r2SCAN meta-GGA gives a Mo interstitial (Mo(i)) in titanium silicide (TiSi2) (#63) a Bader charge on Mo of -1.02 e, an atomic magnetic moment of molybdenum of 0 μ_B, a relaxation volume ΔV_rel of 32.7 Å3, a shortest molybdenum-silicon distance of 2.27 angstrom and a shortest molybdenum-titanium distance of 2.68 angstrom.

r2SCAN on r2SCAN+rVV10 geometries gives a surface Mo atom (bonded to 10 Mo, and to I of the adsorbate; level with the adsorbate-free surface's top heavy atom; one of 8 alike) beside reacted TiI4 (split into I3Ti (on Mo) and I (on Mo)) on clean (110) surface of molybdenum (coverage 0.89 per nm²) (remark: other products may be lower) a ground-state Bader charge of Mo of 0.02 e, a net Bader charge of the core-ionized molybdenum atom, core-hole charge included of -0.40 e and a range (max − min) of Mo 3d5/2 shifts over like atoms in the initial-state approximation of 0.06 eV.

r2SCAN on r2SCAN+rVV10 geometries gives a Mo atom (in F5Mo; bonded to 5 F, and to O of the surface) of reacted MoF6 (split into F5Mo (on O and W) and F (on W)) on W(110) with one threefold-site O atom per two top-layer W atoms (2×1 periodicity) (coverage 0.88 per nm²) (remark: other products may be lower) a ground-state Bader charge of Mo of 2.74 e, a net Bader charge of the core-ionized molybdenum atom, core-hole charge included of 2.32 e and an increase in the adsorbate's Bader electron population with the core hole (an overestimate of the charge transfer) of 1.26.

r2SCAN meta-GGA predicts that cleavage through a sheet of Mo on Ti sites in the (100) plane of TiN (Fm-3m) (2.79 Mo per nm² or 1 per 4 primitive cells of the plane, neutral cell, cut between atomic planes 2.12 Å apart, with Ti and N outermost on both sides, with Mo on the relaxed surface after cleaving) has a Bader charge on Mo of 1.44 e, a shortest molybdenum-nitrogen distance of 2.016 angstrom and a height of molybdenum relative to the outermost substrate atom of -0.27 angstrom.